We ran DFT (PBE) on Sr₂HfTiO₆ (Fm3̄m, cubic) (remark: doubtful: the cell and its end members may not have kept one structure) and found that its enthalpy of mixing ΔH_mix from the Pm3̄m end members SrTiO₃ and SrHfO₃ is 4.329 meV per atom.